Computed values

With GGA-PBEsol, we obtain for wurtzite mercury(II) telluride (+1.5% (11-20) biaxial strain, out-of-plane dimension fixed) an E(ε) − E(0) of 4.358 meV/atom and an average in-plane stress (tensile positive) of 1.266 GPa.
Calculations on Al5InSb6 in P31m (+2% biaxial strain in the (0001) plane) with GGA-PBE yield an E(ε) − E(0) of 8.046 meV/atom and an average in-plane stress (tensile positive) of 1.992 GPa.
With MACE-MPA-0 (machine-learned potential), we obtain for GeS in R3m (+1% uniaxial strain along [0001]) an E(ε) − E(0) of 0.134 meV/atom and a uniaxial stress (tension positive) of 0.199 GPa.
With PET-OMat-S (machine-learned potential), we obtain for MnIr<sub>3</sub> in No. 63 (biaxially strained by +2% in the (001) plane) an E(ε) − E(0) of 10.32 meV/atom and an average in-plane stress (tensile positive) of 6.132 GPa.
With PET-OMAD-S (machine-learned potential), we obtain for WRe<sub>3</sub>B<sub>8</sub> in No. 44 (+2.4% (001) biaxial strain, out-of-plane dimension fixed) an E(ε) − E(0) of 26.80 meV/atom and an average in-plane stress (tensile positive) of 18.73 GPa.
With SevenNet-l3i5 (machine-learned potential), we obtain for Nb<sub>4</sub>InC<sub>3</sub> in No. 194 (uniaxial strain ∥ [0001]: -0.8%) an E(ε) − E(0) of 0.782 meV/atom and a uniaxial stress (tension positive) of -2.294 GPa.
With rVV10, we obtain for MoSTe in R3m (+2% uniaxial strain along [1-100]) an E(ε) − E(0) of 3.673 meV/atom and a uniaxial stress (tension positive) of 2.649 GPa.
Calculations on dicopper sulfide in No. 224 (+3% (001) biaxial strain, out-of-plane dimension fixed) with GGA-PBEsol yield an E(ε) − E(0) of 14.85 meV/atom and an average in-plane stress (tensile positive) of 3.952 GPa.
With GGA-PBE, we obtain for CuAu-I-type Ga<sub>2</sub>SbAs (biaxially strained by -0.8% in the (110) plane) an E(ε) − E(0) of 0.967 meV/atom and an average in-plane stress (tensile positive) of -0.702 GPa.
Calculations on AlGaHfMoO8 in Cm (+2.4% biaxial strain in the (010) plane, other dimensions held) with vdW-DF-C09 yield an E(ε) − E(0) of 16.01 meV/atom and an average in-plane stress (tensile positive) of 8.033 GPa.
With PET-OMat-S (machine-learned potential), we obtain for NaCl-type lutetium monosulfide (biaxially strained by -1% in the (110) plane) an E(ε) − E(0) of 1.698 meV/atom and an average in-plane stress (tensile positive) of -1.457 GPa.
Calculations on Hf<sub>2</sub>ZrNbN<sub>4</sub> in No. 65 (uniaxially strained by -4.5% along [001], zero transverse strain) with PET-OMAD-S (machine-learned potential) yield an E(ε) − E(0) of 33.70 meV/atom and a uniaxial stress (tension positive) of -22.89 GPa.